Q: What does LDA give for Bi₂MnTe₄ (R3̄m, No. 166) (remark: doubtful: the gap is so narrow that the bands may be inverted)?
A: The direction-averaged hole mass mh (harmonic mean) is 0.064 mₑ.

Q: What does PBEsol give for AlBP₂ (P4̄m2, No. 115)?
A: The direction-averaged hole mass mh (harmonic mean) is 0.314 mₑ.

Q: What does r2SCAN give for Ge₆Hf₄Ni₃Pt₃Zr₂ (Pmm2, No. 25)?
A: The direction-averaged hole mass mh (harmonic mean) is 0.457 mₑ and the alloy formation enthalpy from the P4̄m2 parent compounds Zr₂NiPtGe₂ and Hf₂NiPtGe₂ is -1.307 meV atom⁻¹.

Task: estimate the PBEsol result for Br₄CsI₂RbSn (I4̄m2, No. 119) (remark: doubtful).
Answer: direction-averaged hole mass mh (harmonic mean) 0.878 mₑ